Simulation summary

r2SCAN+rVV10 predicts that Cu_5 cluster on α-cristobalite SiO2(101) functionalized with F at 4.9 per nm² (before reaction with the surface) (remark: this method missed its lab check) has an energy of the heaped or upright form less the flat-lying form of -0.11 eV. r2SCAN gives extra H atom at an interstitial site near the amorphous HfO2/amorphous Al2O3 interface (d = 0.8 Å from interface 2 into a-Al2O3, bonding: 1 O (q = +1), 2 Hf (q = -1)) (remark: one site in one model; a metastable level in HSE06; the H stays a proton, with its electrons on the stack's own atoms; a charge may be bound only by the small cell; its depth differs with its charge; the same calculation in HSE06 missed its lab check) a thermodynamic charge-state transition energy (+1/0) measured from the valence band top of amorphous HfO2 of 4.17 eV. PBEsol + transition-state theory with r2SCAN vibrations gives an isolated Al adatom on C15-structured Al2Ca(111) with Ca termination (topmost atoms moved to the most favorable positions found, as-cut periodicity retained) (remark: the same calculation in r2SCAN missed its lab check on pure metals' adatoms; this form of the face wouldn't be stable in equilibrium) a log10 D_defect (cm²/s) at 300 °C of -6.8, a log10 surface mass diffusivity δD [cm³/s], stoichiometric crystal, 100 °C of -31.5, a log10 surface mass diffusivity δD [cm³/s], stoichiometric crystal, 300 °C of -23.6 and a log10 surface mass diffusivity δD [cm³/s], stoichiometric crystal, 400 °C of -21.4. optB88-vdW//r2SCAN+rVV10 predicts that the reaction Ru(tmm)(CO)3 → Ru(tmm)(CO)2* + CO (Ru(tmm)(CO)3 = tricarbonyl(trimethylenemethane)ruthenium) at a full inhibitor layer of benzoic acid (bound by PhCOOH + NH2* → C7H5O2* + NH3; 4.3 per nm²), less one molecule per cell, on amorphous Si3N4 with 4.3 NH2 and 4.3 NH per nm² (1.16 nm² cell) (remark: not checked against measurements; its edge-sharing tetrahedra may be unusually reactive; one patch of a glass that a learned potential made; the slab has a lower form) has a reaction energy from the separated reactants to the adsorbed products of 1.44 eV and an E(separated products) − E(separated reactants) of 1.67 eV. r2SCAN with HSE06 band edges predicts that ruthenium at a substitutional site (Ru_C) in cubic diamond (C) has a most positive stable charge of 1 e and a minimum stable charge state of -1 e. HSE06 (partly with r2SCAN force constants) + T-matrix and Boltzmann transport gives hydrogen incorporated on the oxygen sublattice (H_O) in tetragonal rutile SnO2 (defects of charge +1, no scattering by free electrons or holes, mean over crystal directions) (remark: the same calculation in r2SCAN missed its lab check on dopants that give free carriers; the defect's scattering is probably a little low) a defect concentration for a 10% reduction in lattice thermal conductivity at room temperature of 1.4e+19 cm^-3 and a defect concentration for a 50% reduction in lattice thermal conductivity at room temperature of 2.4e+20 cm^-3. ωB97M-V//r2SCAN+rVV10 predicts that the reaction SiMe2(NMe2)2 → SiMe2(NMe2)* + NMe2* (dissociative adsorption) on m-HfO2(-111) (clean) (1.31 nm² slab cell) (remark: not checked against measurements) has an energy of adsorption before reaction, with negative values for bound states of -2.17 eV, a reaction energy relative to the separated reactants of -2.20 eV and an energy of the product at the best site found, relative to the separated reactants of -2.70 eV. r2SCAN-D4//ωB97X-D3(BJ) predicts that gaseous CHBr (name: bromomethylene) (remark: a ground state's spin is unsure) has an adiabatic ionisation energy of 8.93 eV. r2SCAN+rVV10//rev-vdW-DF2 gives CH2CHCHCO on Rh(111) (remark: the same calculation in rev-vdW-DF2 missed its lab check; the slab's lower magnetic state isn't used) an adsorption energy E_ads (negative = bound) of -3.48 eV and a formation energy w.r.t. CH4(g) + H2O(g) + H2(g) of 3.70 eV. r2SCAN-D4//ωB97X-D3(BJ) predicts that the gas-phase ion-pair formation e⁻ + FeCl(CO)4 → FeCl(CO)3⁻ + CO⁺ + e⁻ (remark: not checked against measurements; the double hybrid and the other functionals disagree) has a thermochemical threshold at 0 K of 12.11 eV. transition-state theory on rev-vdW-DF2//r2SCAN+rVV10 predicts that the reaction [C6H17N2Si]* + Ru(PhEt)(Et-chd) → [C6H17N2Si]Ru(PhEt)* + Et-chd (Ru(PhEt)(Et-chd) = (1-ethyl-1,4-cyclohexadiene)(ethylbenzene)ruthenium) at a full inhibitor layer of bis(dimethylamino)dimethylsilane (bound by SiMe2(NMe2)2 → SiC6H17N2* + ½ H2; 1.9 per nm²) on bare Ru(0001) (1.57 nm² cell, gas at 10 Pa) (remark: not checked against measurements; from a constrained structure, not a true saddle; with estimated vibrations) has an Arrhenius E_a of the reaction from the adsorbed state at 250 °C of 2.88 eV, a log10 of the rate constant from the adsorbed state in s⁻¹ at 250 °C of -12.7, a base-10 logarithm of the reverse rate coefficient in s⁻¹ at 250 °C of 1.8 and a log10 of the reaction probability at 250 °C of -26.3. transition-state theory on RPBE//r2SCAN+rVV10 predicts that the reaction Cl* + H* → HCl(g) (recombinative desorption) at an adatom and the nearest rest atom (Ge-Cl and Ge-H) on otherwise adsorbate-free Ge(111)-2×2 with adatoms (1.66 nm² slab cell) (remark: r2SCAN+rVV10 missed its lab check on barriers; the products lie above the transition state) has a decadic logarithm of the kinetic constant for passing over the barrier, k in s⁻¹, at 300 °C of 3.6, a decadic logarithm of the kinetic constant for passing over the barrier, k in s⁻¹, at 400 °C of 5.1 and a decadic logarithm of the kinetic constant for passing over the barrier, k in s⁻¹, at 500 °C of 6.2. PBE0-D3(BJ)//ωB97X-D3(BJ) gives gaseous TaCl2Br2⁻ (triplet, anion of: dibromodichlorotantalum) (remark: the singlet is spin-contaminated, so the true gap is probably about twice this) a ΔE_elec(singlet − triplet) of 0.27 eV. RPBE//rev-vdW-DF2 gives CCHCHCHC* on Al/Ir-terminated IrAl(110) (remark: the same calculation in rev-vdW-DF2 missed its lab check) a formation energy referenced to gas-phase CH4 and H2 of 7.06 eV. r2SCAN on HSE06 geometries gives fluorine at an interstitial site (F_i) in zinc-blende SiGe (an ordered alloy, charge 0, spin 1/2, about Cs symmetry, nucleus: F with 1 Si at 1.64 Å, part of the defect, 2.2 Å from the atom with the most spin) (remark: this charge is never the stable one) a N↑ − N↓ in the atom's Voronoi cell of 0.037 electrons. r2SCAN on r2SCAN+rVV10 geometries predicts that an N atom (bonded to 2 C and Sn) of intact adsorbed Sn(NMe2)4 on clean surface of InGaZnO4 in the amorphous phase (0.86 nm⁻² coverage) (remark: one small patch, and a learned potential made the glass) has a ground-state Bader charge of N of -1.27 e, a final-state Bader charge of N, including the core-hole charge of -1.19 e and a screening electrons gained by the adsorbate with the core hole (Bader count, which overstates charge transfer) of 0.22.